Simulation summary

formula, space group, case, functional, remark, result
elementary step H₂* + I* -> HI* + H* on the Si-terminated HfSi(210) surface (axes b < c < a), -, -, r²SCAN+rVV10//rev-vdW-DF2, the same calculation in rev-vdW-DF2 missed its lab check, activation barrier with respect to the separately adsorbed reactants 1.52 eV
4H-SiC, -, "carbon–aluminum defect pair (CSi–AlSi), 4H polytype, charge 0, spin 1/2, on the quasi-cubic site of Si and the quasi-cubic site of Si, about C1 symmetry, nucleus: Al with 4 C at 1.95 to 2.16 Å, part of the defect, 2.16 Å from the atom with the most spin", DD-PBE0 on HSE06 geometries, the isotropic part lacks core polarization, ²⁷Al isotropic hyperfine coupling constant -36.5 MHz; axial part b of the aluminum-27 hyperfine interaction (A∥ = A_iso + 2b) 10.4 MHz
"Ge(111) surface with each top-layer Ge bonded to one Cl, after 0.8 O/nm² are adsorbed", -, "reaction O(g) → O(surface), 1.25 nm² cell", rev-vdW-DF2//r²SCAN+rVV10, "r2SCAN+rVV10 missed its lab check on metals; a rebuilt layer, which a real surface needn't reach", mean energy of reaction for building up this coverage from zero -4.48 eV
Ni, Fm3̄m, "interstitial B at the 1/2⟨110⟩ edge dislocation, Burgers vector 1/2⟨110⟩, line along ⟨112⟩, glide plane (111), one defect per 8.7 Å of line", r²SCAN on RPBE geometries, this method missed its lab check, "Eb to the dislocation, positive if attractive 0.92 eV"
amorphous gallium zinc oxide with an atomic Ga:Zn ratio of 1:5, -, "O atom (bonded to 1 Ga and 2 Zn; 3.00 Å from the defect) at interstitial H (charge -1; as H on metal; nearest metals Zn at 1.6 Å, Zn at 1.7 Å, Zn at 2.7 Å, Zn at 2.9 Å and Zn at 3.0 Å)", HSE06 on r²SCAN geometries, such values missed their lab check; a learned potential made the glass; usually not the lowest form at this charge; includes a lasting rearrangement of the glass, ¹⁷O quadrupole coupling constant (C_Q) 5.84 MHz
initially clean Mo(100) with 2.5 Cl atoms added per nm², -, "recoil ejection of MoCl from the surface, kick along the outward normal to the group MoCl as a whole with ligands that it shared with its neighbours, which has 9 Mo-Mo and 1 Cl-Mo bonds to the surface and whose Mo lies 2.12 Å below the highest atom, 0.79 nm² cell at 0 K", r²SCAN molecular dynamics, this method missed its lab check on differences between elements' cohesive energies; the threshold for a recoil of one of its atoms alone could be quite different, min. recoil energy required for ejection 7.78 eV; threshold recoil energy / frozen-atom removal energy 1.04
Au₂Ca, Imma, "(010) top surface, current in that plane and perpendicular to [100], single crystal with fully diffuse surfaces", r²SCAN + a Boltzmann size-effect model, not checked against measurements; its bulk resistivity comes from a calculation that missed its lab check, electrical resistivity at T = 295 K for a square cross-section interconnect line with 5 nm width 41.2 micro-ohm cm; electrical resistivity at T = 295 K for a square cross-section interconnect line with 10 nm width 26.7 micro-ohm cm; electrical resistivity at T = 295 K for a square cross-section interconnect line with 20 nm width 19.2 micro-ohm cm
non-polar orthorhombic (Pbcn) Hf0.5Zr0.5O2 with Se on 1.56% of the anion sites, -, "stress-free, one quasi-random Hf16Zr16O63Se cell", PBEsol, not checked against measurements, pseudocubic short-axis length 4.982 Å; second-longest pseudocubic lattice parameter 5.206 Å; longest pseudocubic axis 5.682 Å